Computed values

When TaNb3AsBi3 (space group #25) (+1.2% uniaxial strain along [010]) is calculated with r²SCAN, the longest distance from Ta to its first shell of neighbours is 2.855 Å and the mean transverse strain is -0.486 %. We ran HSE06 on tantala (space group #65) (at 6 GPa) and found that its longest distance from Ta to its first shell of neighbours is 2.180 Å and its change in volume is -2.342 %. We ran r²SCAN on TaNbAsP (space group #25) (-1% biaxial strain in the (001) plane) and found that its longest distance from Ta to its first shell of neighbours is 2.609 Å and its strain normal to the (001) plane is 0.939 %.